ωB97X-D3(BJ) run on gaseous Au(PH3), name: (phosphine)gold finished: Au-P distance = 2.339 Å
ωB97X-D3(BJ) run on gaseous Au(PH3)⁺, singlet, cation of: (phosphine)gold finished: Au-P distance = 2.242 Å